Relaxed structures from a DFT study of SiH2I2 adsorbed on Co/Si-terminated CoSi(100) precovered with 2.6 acac per nm²

They can include metastable forms and reference structures, such as a clean host or a free molecule. Learned potentials proposed many of the starting structures, and made any amorphous part.

A slab (C20Co64H30I2O8Si65), relaxed in rev-vdW-DF2 with the first 64 atoms held:
189
Lattice="12.4992 0 0 0 12.4992 0 0 0 30" pbc="T T F"
Co 0 2.219 6
Co 6.25 2.219 6
Co 3.125 5.344 6
Co 9.374 5.344 6
Co 0 8.469 6
Co 6.25 8.469 6
Co 3.125 11.594 6
Co 9.374 11.594 6
Si 0.983 0 6.055
Si 7.232 0 6.055
Si 4.107 3.125 6.055
Si 10.357 3.125 6.055
Si 0.983 6.25 6.055
Si 7.232 6.25 6.055
Si 4.107 9.374 6.055
Si 10.357 9.374 6.055
Si 4.687 0.58 6.874
Si 10.937 0.58 6.874
Co 2.468 1.562 6.929
Co 8.718 1.562 6.929
Si 1.562 3.704 6.874
Si 7.812 3.704 6.874
Co 5.593 4.687 6.929
Co 11.842 4.687 6.929
Si 4.687 6.829 6.874
Si 10.937 6.829 6.874
Co 2.468 7.812 6.929
Co 8.718 7.812 6.929
Si 1.562 9.954 6.874
Si 7.812 9.954 6.874
Co 5.593 10.937 6.929
Co 11.842 10.937 6.929
Co 4.687 2.468 8.21
Co 10.937 2.468 8.21
Co 1.562 5.593 8.21
Co 7.812 5.593 8.21
Co 4.687 8.718 8.21
Co 10.937 8.718 8.21
Co 1.562 11.842 8.21
Co 7.812 11.842 8.21
Si 0.58 1.562 8.264
Si 6.829 1.562 8.264
Si 3.704 4.687 8.264
Si 9.954 4.687 8.264
Si 0.58 7.812 8.264
Si 6.829 7.812 8.264
Si 3.704 10.937 8.264
Si 9.954 10.937 8.264
Co 5.344 0 9.139
Co 11.594 0 9.139
Si 3.125 0.983 9.084
Si 9.374 0.983 9.084
Co 2.219 3.125 9.139
Co 8.469 3.125 9.139
Si 0 4.107 9.084
Si 6.25 4.107 9.084
Co 5.344 6.25 9.139
Co 11.594 6.25 9.139
Si 3.125 7.232 9.084
Si 9.374 7.232 9.084
Co 2.219 9.374 9.139
Co 8.469 9.374 9.139
Si 0 10.357 9.084
Si 6.25 10.357 9.084
Co 0.014 2.21 10.428
Co 6.267 2.234 10.426
Co 3.13 5.332 10.426
Co 9.383 5.341 10.424
Co 0.012 8.472 10.42
Co 6.264 8.458 10.42
Co 3.15 11.61 10.417
Co 9.407 11.606 10.428
Si 0.996 0.004 10.477
Si 7.247 0.008 10.478
Si 4.11 3.125 10.505
Si 10.354 3.115 10.505
Si 0.973 6.228 10.495
Si 7.234 6.234 10.491
Si 4.109 9.374 10.469
Si 10.364 9.375 10.486
Si 10.974 0.544 11.335
Si 4.704 0.572 11.299
Si 1.569 3.678 11.328
Si 7.822 3.688 11.335
Co 11.85 4.637 11.334
Co 5.591 4.686 11.35
Si 4.686 6.813 11.312
Si 10.945 6.813 11.289
Co 2.466 7.783 11.276
Co 8.732 7.8 11.328
Si 1.585 9.938 11.286
Si 7.842 9.926 11.316
Co 5.604 10.914 11.279
Co 11.86 10.919 11.332
Co 2.502 1.539 11.359
Co 8.737 1.541 11.385
Co 10.964 2.438 12.607
Co 4.731 2.467 12.628
Co 1.572 5.595 12.614
Co 7.814 5.574 12.615
Co 4.711 8.747 12.574
Co 10.982 8.738 12.602
Co 1.626 11.838 12.562
Co 7.872 11.827 12.552
Si 6.821 7.76 12.739
Si 0.586 1.518 12.753
Si 6.845 1.563 12.779
Si 3.716 4.656 12.806
Si 9.967 10.881 12.834
Si 9.955 4.614 12.872
Si 0.61 7.782 12.87
Si 3.744 10.946 12.854
Co 11.564 6.202 13.354
Si 9.468 7.129 13.432
Si 3.147 7.195 13.413
Co 2.241 9.317 13.392
Si 0.147 10.241 13.434
Si 6.313 10.305 13.394
Co 5.394 12.436 13.38
Co 2.248 3.022 13.462
Co 8.406 3.022 13.541
Co 5.276 6.217 13.518
Si 9.541 0.845 13.584
Si 3.25 0.89 13.613
Si 0.084 4.058 13.626
Si 6.279 4.07 13.617
Co 8.458 9.233 13.553
Co 11.663 12.312 13.556
H 0.057 1.826 14.923
H 7.158 7.551 15.079
O 2.715 0.488 15.244
O 9.046 0.86 15.229
C 8.043 1.837 15.214
H 6.517 0.301 15.293
O 2.515 3.413 15.328
O 12.286 4.207 15.389
O 6.295 4.17 15.477
O 4.914 6.694 15.451
O 8.438 9.583 15.49
O 11.62 12.232 15.532
C 8.457 3.184 15.607
C 6.784 1.243 15.819
H 5.924 1.917 15.829
C 12.128 1.944 15.913
C 6.696 8.111 15.896
H 9.46 3.286 16.027
C 7.48 4.121 16.021
C 5.406 7.648 16.168
C 11.998 3.258 16.281
C 7.492 9.21 16.275
C 11.663 0.687 16.373
C 3.197 0.702 16.453
C 3.01 3.215 16.465
H 8.152 6.049 16.605
H 3.647 8.742 16.627
H 4.3 11.393 16.606
H 4.027 5.045 16.82
H 7.036 0.955 16.858
C 3.366 1.941 17.023
C 7.764 5.128 17.082
C 4.459 8.235 17.178
H 2.641 11.28 17.197
C 3.528 11.935 17.18
C 3.232 4.45 17.301
H 2.323 5.071 17.279
H 6.582 10.83 17.338
H 10.931 4.685 17.467
C 7.329 10.039 17.522
C 11.573 3.804 17.608
H 6.833 5.412 17.592
H 8.283 10.535 17.741
C 11.176 0.388 17.761
H 8.508 4.766 17.802
H 3.992 7.428 17.762
H 10.159 0.8 17.875
H 4.933 8.952 17.857
H 11.116 11.8 17.898
H 3.764 1.956 18.038
H 11.057 3.056 18.221
H 12.467 4.144 18.158
H 3.879 12.111 18.205
H 3.51 4.221 18.338
H 7.003 9.447 18.387
H 11.822 0.833 18.531
I 9.491 7.462 20.015
Si 9.645 7.589 22.461
H 10.927 6.97 22.883
H 8.477 6.882 23.046
I 9.612 9.909 23.254
